Mg2CoCuN2 (Pmmm) by PET-OMat-S (machine-learned potential) → elastic Debye temperature θ_D 480.1 K
Pt3Ag5 (Cmmm) by EAM (force field) → elastic Debye temperature θ_D 228.9 K
InAlS3 (P63/mmc) by DFT-PBEsol → elastic Debye temperature θ_D 354.3 K
Nb2WAl (P4/mmm) by DFT-PBEsol → elastic Debye temperature θ_D 364.9 K
Co2Sn3 (C2/m) by PET-OMat-S (machine-learned potential) → elastic Debye temperature θ_D 245.8 K
MnCoP2 (P4/mmm), P = 6 GPa by DFT-PBEsol → elastic Debye temperature θ_D 583.4 K
LiMgBN2 (I-4m2) by AM05+U → elastic Debye temperature θ_D 532.2 K
TaMnCoRh (I-4m2) by PET-OMat-S (machine-learned potential) (remark: doubtful: it relaxed to a cell whose proportions differ from the given one's by over 8%) → elastic Debye temperature θ_D 305.9 K